At the PET-OMat-S (machine-learned potential) level, Hf2TiCN2 (P-3m1) (remark: without LO-TO splitting) shows a top optical phonon of 619 cm-1.

At the DFT-PBEsol level, Hf2TiC3 (P-3m1, trigonal) (remark: without LO-TO splitting) shows a top optical phonon of 687 cm-1.

According to SevenNet-0 (machine-learned potential), TiVO4 (P-421m, tetragonal) (remark: without LO-TO splitting) has a top optical phonon of 702 cm-1.

According to Stillinger-Weber (force field), Cd2Hg2ZnTe5 (R3m) (remark: without LO-TO splitting) has a top optical phonon of 260 cm-1.

According to SevenNet-0 (machine-learned potential), PtNiGeSi (Pmn21, orthorhombic) (remark: without LO-TO splitting) has a top optical phonon of 373 cm-1.

At the PET-OMat-S (machine-learned potential) level, CoNiGeSi (Pmc21, orthorhombic) (remark: without LO-TO splitting) shows a top optical phonon of 384 cm-1.

At the PET-MAD-S 1.6 (machine-learned potential) level, LiBC5 (Amm2, orthorhombic) (remark: without LO-TO splitting) shows a top optical phonon of 1324 cm-1.

According to DFT-PBEsol, RuCoNiAl (F-43m, cubic) (remark: without LO-TO splitting) has a top optical phonon of 348 cm-1.

According to MACE-MPA-0 (machine-learned potential), NaSbSeTe (R3m, rhombohedral) (remark: without LO-TO splitting) has a top optical phonon of 177 cm-1.

At the DFT-PBE level, In2GaAsSb2 (Imm2, orthorhombic) (remark: without LO-TO splitting) shows a top optical phonon of 210 cm-1.

At the PET-OMat-S (machine-learned potential) level, Ta2W2CN3 (Imm2, orthorhombic) (remark: without LO-TO splitting) shows a top optical phonon of 680 cm-1.

At the PET-OMat-S (machine-learned potential) level, AgCrSeTe (R3m, rhombohedral) (remark: without LO-TO splitting) shows a top optical phonon of 283 cm-1.

At the PET-OMat-S (machine-learned potential) level, Sn2GeSi (R3m, rhombohedral) (remark: without LO-TO splitting) shows a top optical phonon of 322 cm-1.

At the MACE-MPA-0 (machine-learned potential) level, Sr2HfTiO6 (I4/m, tetragonal) (remark: without LO-TO splitting) shows a top optical phonon of 795 cm-1.

At the PET-OMat-S (machine-learned potential) level, AuCuSn2 (P-3m1, trigonal) (remark: without LO-TO splitting) shows a top optical phonon of 201 cm-1.

According to DFT-PBEsol, RuWO5 (Amm2) (remark: without LO-TO splitting) has a top optical phonon of 908 cm-1.

According to SevenNet-0 (machine-learned potential), TaNbW2Mo2 (Amm2, orthorhombic) (remark: without LO-TO splitting) has a top optical phonon of 198 cm-1.

At the PET-MAD-S 1.6+D3(BJ) (machine-learned potential) level, AgCuF4 (P21/c, monoclinic) (remark: without LO-TO splitting) shows a top optical phonon of 609 cm-1.

At the PET-MAD-S 1.6 (machine-learned potential) level, BaAg2TiSe4 (I222, orthorhombic) (remark: without LO-TO splitting) shows a top optical phonon of 323 cm-1.

According to PET-MAD-S 1.6 (machine-learned potential), CdHgZnTe3 (Imm2, orthorhombic) (remark: without LO-TO splitting) has a top optical phonon of 174 cm-1.

According to PET-OMat-S+D3(BJ) (machine-learned potential), Sb4SeTe5 (C2/m, monoclinic) (remark: without LO-TO splitting) has a top optical phonon of 173 cm-1.

According to Stillinger-Weber (force field), Zn5S4Se (Cm, monoclinic) (remark: without LO-TO splitting) has a top optical phonon of 462 cm-1.

At the PET-MAD-S 1.6 (machine-learned potential) level, Hf2ZrMoPb2 (Immm) (remark: doubtful: it relaxed to a cell whose proportions differ from the given one's by over 8%; without LO-TO splitting) shows a top optical phonon of 223 cm-1.

According to DFT-PBEsol, SnSi2Ge3 (P3m1) (remark: without LO-TO splitting) has a top optical phonon of 457 cm-1.

According to PET-MAD-S 1.6 (machine-learned potential), BaHfZn2 (P4/mmm, tetragonal) (remark: without LO-TO splitting) has a top optical phonon of 152 cm-1.

According to DFT-PBE, VNiF (R3m, rhombohedral) (remark: without LO-TO splitting) has a top optical phonon of 458 cm-1.

According to DFT-PBEsol, Ni2GeSi (Pmn21, orthorhombic) (remark: without LO-TO splitting) has a top optical phonon of 396 cm-1.

At the DFT-PBEsol level, IrPtSi2 (P21/m, monoclinic) (remark: without LO-TO splitting) shows a top optical phonon of 444 cm-1.

According to DFT-PBE, MoSiC2 (P63mc, hexagonal) (remark: without LO-TO splitting) has a top optical phonon of 760 cm-1.

At the PET-OMAD-S (machine-learned potential) level, SnGeSi4 (Cm, monoclinic) (remark: without LO-TO splitting) shows a top optical phonon of 488 cm-1.

According to PET-MAD-S 1.6 (machine-learned potential), Li2RhPtGa4 (R-3m, rhombohedral) (remark: without LO-TO splitting) has a top optical phonon of 370 cm-1.

According to DFT-PBE, ScInN2 (R-3m, rhombohedral) (remark: without LO-TO splitting) has a top optical phonon of 593 cm-1.